Task: estimate the rev-vdW-DF2 result for GePtS2Te2 (P-3m1).
Answer: electronic DOS in a window of about ±0.2 eV centered on the Fermi energy 0.620 states/eV per atom

Q: What does r²SCAN+rVV10 give for Ti2NbAl5 (I4/mmm) (shear strain of +6.75% between the [100] and [001] directions)?
A: The electronic DOS in a window of about ±0.2 eV centered on the Fermi energy is 0.578 states/eV per atom.